DFT results

reaction cyclo[CH(SiCl$_3$)CHCHCHCH]* → cyclo[CH(SiCl$_2$)CHCHCHCH]* + Cl* on Si/Ti-terminated C54-TiSi$_2$(131) (axes a < b < c) by rev-vdW-DF2 → TS Si···Cl distance (bond cleavage) 2.24 Å, transition-state imaginary-mode wavenumber with immobile slab atoms, sign dropped 132 1/cm, Bader charge on the adsorbate in the transition state (net) -1.52 e, ZPE correction to E$_a$,fwd -0.01 eV
surface reaction Si$_2$Cl$_6$* → SiCl$_2$SiCl$_3$* + Cl* on silicon-terminated CoSi$_2$(111) precovered with 5.4 CH$_2$CHCH$_2$/nm², in-plane cell area 1.12 nm² by rev-vdW-DF2 (remark: the barrier may be too high, as the path starts above the reactants' lowest state; the surface itself rearranges; the layer rearranges into a higher form than its reference, and a lower one may exist; the barrier may be too low, as DFT didn't follow the whole path) → TS Si···Cl distance (bond cleavage) 2.61 Å, transition-state imaginary-mode wavenumber with immobile slab atoms, sign dropped 150 1/cm, Bader charge on the adsorbate in the transition state (net) -0.63 e, ZPE correction to E$_a$,fwd -0.05 eV